Computed values

When C14 LuTc2 is calculated with r²SCAN, the volume is 17.6 Å³ per atom.

When HPOF2 [Pbca, no. 61] is calculated with r2SCAN+rVV10, the volume is 12.8 Å³ per atom.

We ran r²SCAN on RbAgTcF6 [P-31c, no. 163] and found that its volume is 15.7 Å³ per atom.

We ran r2SCAN+rVV10 on La6As2P3S [C2/m] and found that its volume is 27.9 Å³ per atom.

We ran r2SCAN+rVV10 on C18H22N4O6 [P-1, no. 2] and found that its volume is 8.6 Å³ per atom.

We ran r²SCAN on Ba2AuSi2 [C2/m] and found that its volume is 28.9 Å³ per atom.

We ran r2SCAN+rVV10 on C8H16N6NiO4 [P2_1/c, no. 14] and found that its volume is 8.5 Å³ per atom.

We ran r²SCAN on BaCaPt8B2 [P6/mmm, no. 191] and found that its volume is 16.7 Å³ per atom.

We ran r2SCAN+U on AgCuCd2F8 [P-1] and found that its volume is 12.9 Å³ per atom.

We ran r²SCAN on Zr2CoSi [Pmc2_1, no. 26] and found that its volume is 17.5 Å³ per atom.

When Y8Ir [P-62m, no. 189] is calculated with r²SCAN, the volume is 30.3 Å³ per atom.

When Li3Tl3CdCl8 [R-3m] is calculated with r2SCAN+rVV10, the volume is 24.4 Å³ per atom.

When ZrPoO [P4/nmm] is calculated with r2SCAN+rVV10, the volume is 21.1 Å³ per atom.

When C18H18N4O10S2 [P-1, no. 2] is calculated with r2SCAN+rVV10, the volume is 9.5 Å³ per atom.

When Rb2BeO2 [C2/m, no. 12] is calculated with r²SCAN, the volume is 19.9 Å³ per atom.

When La2PtAl3 [P6_3/mmc, no. 194] is calculated with r²SCAN, the volume is 21.3 Å³ per atom.